Task: estimate the HSE06 result for Nb₂ZrTaW₄Si₄ in Amm2, No. 38.
Answer: density of states within about 0.4 eV of the Fermi level 0.538 states/eV per atom, shear modulus (Hill average) 112.6 GPa, Young's modulus (Hill average) 292.3 GPa, Poisson's ratio (Hill average) 0.298, longitudinal speed of sound in a polycrystal 5.777 km/s and transverse speed of sound in a polycrystal 3.101 km/s

Q: What does rev-vdW-DF2 give for Zr₃S₂Se₂Te₂ in P3̄m1, No. 164 (P3̄m1 ordering, 0% unlike pairs)?
A: The density of states within about 0.4 eV of the Fermi level is 0.287 states/eV per atom and the energy relative to the P3m1 order with 33% unlike pairs is -4.785 meV/atom.

Q: What does WC give for Mo₂Co₃Si Laves phase (constrained to the Mn₂Co₃Si lattice)?
A: The density of states within about 0.4 eV of the Fermi level is 1.275 states/eV per atom.

Q: What does PBEsol give for CoGe₂ in Cmce, No. 64 (uniaxial strain ε = -2% along [100])?
A: The density of states within about 0.4 eV of the Fermi level is 0.436 states/eV per atom, the energy relative to the unstrained cell is 3.540 meV/atom and the uniaxial stress, positive in tension is -3.942 GPa.

Task: estimate the r2SCAN+rVV10 result for Sr₂NiTaO₆ in Fm3̄m, No. 225 (spin polarisation off).
Answer: density of states within about 0.4 eV of the Fermi level 0.297 states/eV per atom

Q: What does LDA give for RuCo₃Si₈ in Cmmm, No. 65 (external pressure of 8 GPa)?
A: The density of states within about 0.4 eV of the Fermi level is 0.389 states/eV per atom.

Task: estimate the PBEsol result for CoRuNi₂ in Pmm2, No. 25 (ordered, space group Pmm2).
Answer: density of states within about 0.4 eV of the Fermi level 1.414 states/eV per atom, spin polarisation near the Fermi level -22.33 % and largest spin moment on one atom 1.501 μB

Q: What does LDA+U give for FeBi₂O₆ in Pnnm, No. 58 (external pressure of 10 GPa)?
A: The density of states within about 0.4 eV of the Fermi level is 0.333 states/eV per atom, the spin polarisation near the Fermi level is 21.02 % and the largest spin moment on one atom is 3.314 μB.

Q: What does MS1 give for HfWN₂ in P6̄, No. 174?
A: The density of states within about 0.4 eV of the Fermi level is 0.161 states/eV per atom.

Task: estimate the PBEsol result for WV₃O₈ in P2/m, No. 10 (under +3.6% shear between [010] and [001]).
Answer: density of states within about 0.4 eV of the Fermi level 0.484 states/eV per atom, spin polarisation near the Fermi level 63.01 %, largest spin moment on one atom 1.334 μB, energy relative to the unstrained cell 5.124 meV/atom and shear stress 4.510 GPa

Task: estimate the r²SCAN result for MnCo₄Te₆ in R3̄, No. 148 (ε_biax = -2% in the (0001) plane) (remark: not the ground state).
Answer: density of states within about 0.4 eV of the Fermi level 0.403 states/eV per atom, spin polarisation near the Fermi level 45.54 % and largest spin moment on one atom 4.061 μB

Q: What does rev-vdW-DF2 give for Mo₂NbPtSe₈ in P2/m, No. 10 (external pressure of 2 GPa)?
A: The density of states within about 0.4 eV of the Fermi level is 0.625 states/eV per atom.

Q: What does r²SCAN give for MgNiGaO4 in Imma?
A: The density of states within about 0.4 eV of the Fermi level is 0.135 states/eV per atom, the spin polarisation near the Fermi level is 99.48 % and the largest spin moment on one atom is 0.907 μB.

Task: estimate the TM result for CsUAuS₃ in Cmcm, No. 63.
Answer: density of states within about 0.4 eV of the Fermi level 0.585 states/eV per atom, spin polarisation near the Fermi level 99.62 % and largest spin moment on one atom 2.033 μB

Q: What does r²SCAN give for Sn₂CdS₃ in Cmmm, No. 65 (ordered, space group Cmmm)?
A: The density of states within about 0.4 eV of the Fermi level is 0.115 states/eV per atom and the energy relative to the I4/mmm order is 17.98 meV/atom.

Q: What does WC give for Au₇Ag₂In₂ in C2/m, No. 12 (+1% strain along the [001] axis, no transverse cell relaxation)?
A: The density of states within about 0.4 eV of the Fermi level is 0.298 states/eV per atom.

Task: estimate the HSE06 result for Rh₂Ni₄In₇Sn in Pm, No. 6 (constrained to the Rh₂Pt₄In₇Sn lattice).
Answer: density of states within about 0.4 eV of the Fermi level 0.425 states/eV per atom

Task: estimate the r2SCAN+D3(BJ) result for MoReS₄ in P2₁/m, No. 11 (external pressure of 4 GPa).
Answer: density of states within about 0.4 eV of the Fermi level 0.269 states/eV per atom

Q: What does HSE06+D3(BJ) give for NbPt₄Se₈Te₂ in P3m1, No. 156?
A: The density of states within about 0.4 eV of the Fermi level is 0.228 states/eV per atom.

Q: What does PBEsol give for Au3TeF8 in C222?
A: The density of states within about 0.4 eV of the Fermi level is 0.510 states/eV per atom.

Q: What does PBEsol give for OsSn2 in Fmmm (on the lattice of FeSn2)?
A: The density of states within about 0.4 eV of the Fermi level is 0.691 states/eV per atom.

Task: estimate the revTPSS result for Na₃Ag₃Zn₂NiO₆ in P31m, No. 157 (remark: doubtful: the average over energy may be far from the value at the Fermi level itself, and can even change the other way).
Answer: density of states within about 0.4 eV of the Fermi level 0.294 states/eV per atom

Q: What does PBEsol give for AgCr4MnSe8 in F-43m (-2.4% biaxial strain in the (001) plane, other dimensions held)?
A: The density of states within about 0.4 eV of the Fermi level is 0.278 states/eV per atom, the spin polarisation near the Fermi level is 72.58 %, the largest spin moment on one atom is 3.907 μB, the energy relative to the unstrained cell is 13.69 meV/atom and the mean in-plane stress, positive in tension is -4.552 GPa.

Task: estimate the HSE12s result for MnRu₂Ga in R3̄m, No. 166 (ε_biax = -0.75% in the (101̄0) plane).
Answer: density of states within about 0.4 eV of the Fermi level 0.489 states/eV per atom, spin polarisation near the Fermi level -4.12 % and largest spin moment on one atom 4.052 μB

Task: estimate the PBEsol result for Ta2TiGe3C6 in P3m1 (on the lattice of Ta2TiSi3C6).
Answer: density of states within about 0.4 eV of the Fermi level 0.299 states/eV per atom

Task: estimate the WC result for SnSe2 in Pbca.
Answer: density of states within about 0.4 eV of the Fermi level 0.357 states/eV per atom

Q: What does PBEsol give for Sc₆Zr₃SO₂ in C2/m, No. 12 (under +2.25% shear between [001] and [010])?
A: The density of states within about 0.4 eV of the Fermi level is 0.955 states/eV per atom, the energy relative to the unstrained cell is 1.122 meV/atom and the shear stress is 0.880 GPa.

Task: estimate the PBEsol+D3(BJ) result for Au4In3Sn3Sb2 in R3m.
Answer: density of states within about 0.4 eV of the Fermi level 0.437 states/eV per atom

Task: estimate the r2SCAN+rVV10 result for V₂Mo₂Se₃Te₅ in Cm, No. 8 (external pressure of 8 GPa).
Answer: density of states within about 0.4 eV of the Fermi level 0.545 states/eV per atom

Q: What does r²SCAN give for Cu₂SnSiP₄ in Aem2, No. 39?
A: The density of states within about 0.4 eV of the Fermi level is 0.386 states/eV per atom and the energy relative to the I-4 order is 21.01 meV/atom.

Task: estimate the r²SCAN result for Hf₃ZrSe₈ in Pmmm, No. 47.
Answer: density of states within about 0.4 eV of the Fermi level 0.286 states/eV per atom

Task: estimate the PBEsol result for Ti17O47 in P2/m.
Answer: density of states within about 0.4 eV of the Fermi level 0.489 states/eV per atom, spin polarisation near the Fermi level -73.78 % and largest spin moment on one atom 0.903 μB